We ran r²SCAN on SrRuIrO6 in P312 and found that its gap slope with pressure is -8.1 meV/GPa, its calculated gap slope with log volume is 0.70 eV, its calculated least direct gap slope with log volume is 0.42 eV, its log moment slope with log volume is 0.40 and its hydrostatic bulk modulus is 87.2 GPa.
When ScMgTlCl6 in P-31c is calculated with r²SCAN+rVV10, the gap slope with pressure is -273 meV/GPa, the calculated gap slope with log volume is 5.25 eV, the calculated least direct gap slope with log volume is 5.36 eV and the hydrostatic bulk modulus is 19.2 GPa.